Simulation summary

The reaction MoO2Cl2 → MoO2Cl* + Cl* at a full inhibitor layer of ethanol (bound by EtOH → C2H5O* + ½ H2; 4.2 per nm²) on bare platinum(111) (1.67 nm² periodic slab, gas held at 10 Pa) was studied in transition-state theory on optB88-vdW//r2SCAN+rVV10 (remark: not checked against measurements; from a constrained structure, not a true saddle; the inhibitors move aside, over an unknown barrier; the reference layer relaxed to a lower form; the top may be a constrained point on the way into the layer; with estimated vibrations), where its log10 of the rate constant from the adsorbed state in s⁻¹ at 400 °C equals 6.9.

Within harmonic transition-state theory on rev-vdW-DF2, the reaction AlH(Cp)* → Al(Cp)* + H* on Al-terminated Al3Ti(110) (remark: this method missed its lab check on barriers) is found to have a log10 of the forward rate constant in s⁻¹ at 200 °C of 9.3, a log10 of the forward rate constant in s⁻¹ at 300 °C of 10.0, a log10 of the forward rate constant in s⁻¹ at 400 °C of 10.6 and a 300 °C reverse rate constant per site at unit coverages, log10(k/s⁻¹) of 10.1.

Within ωB97X-D3(BJ), gaseous SnH2(AsH3)⁺ (doublet, cation of: (arsine)dihydridotin) is found to have a Sn Hirshfeld charge of 0.51 e, a Hirshfeld charge on each terminal H atom bonded to the central Sn of -0.02 e, a Hirshfeld charge on the arsine ligand of 0.53 e, a Sn Hirshfeld spin population of 0.76, a Hirshfeld spin on each terminal H bound directly to the central Sn of 0.08 and a Hirshfeld spin population on the arsine ligand of 0.08.

Y incorporated on the Cd sublattice in wurtzite cadmium(II) sulfide (optimal growth conditions for doping, Y at -3.72 eV and Cd at 0 eV on a chemical-potential scale where the pure elements are 0) was studied in r2SCAN+rVV10 with HSE06 band edges + a hydrogenic model with r2SCAN's band mass (remark: not checked against measurements), where its formation energy E_f of the defect with charge 0 for a Fermi level at the top of the valence band equals 1.37 eV.